{"formula": "divanadium nitride (V2N)", "sg": "P-31m", "case": "Fe diffusion via vacancies, replacing vanadium, with a vanadium-site vacancy as its partner", "xc": "optB86b-vdW on r²SCAN geometries", "m_Fe at the TS [Bohr magnetons]": 0}
{"formula": "TaB2", "sg": "P6/mmm", "case": "Fe migration by the vacancy mechanism, on Ta's site, paired with a vacancy of Ta", "xc": "optB86b-vdW on r²SCAN geometries", "magnetic moment of Fe in the lowest-energy state [Bohr magnetons]": 0}
{"formula": "Ti2CN", "sg": "I41/amd", "case": "Fe incorporated on the Ti sublattice, atomically ordered alloy", "xc": "RPBE on r²SCAN geometries", "local magnetic moment on Fe [Bohr magnetons]": 2.73}
{"formula": "Ta", "sg": "Im-3m", "case": "Fe migration by the vacancy mechanism, on Ta's site, paired with a vacancy of Ta", "xc": "optB86b-vdW on r²SCAN geometries", "m_Fe at the TS [Bohr magnetons]": 1.82}